Calculated properties

At the DFT-r2SCAN level, OSSi (I2₁2₁2₁, #24) (remark: doubtful: the cell and its end members may not have kept one structure) shows a mixing energy relative to SiS₂ and SiO₂ in the I4̄2d structure of 96.78 meV/atom.
According to revTPSS, OS₃Si₂ (C2, #5) (remark: doubtful: it includes the strain energy of another functional's geometry) has a mixing energy relative to SiS₂ and SiO₂ in the I4̄2d structure of 65.63 meV/atom.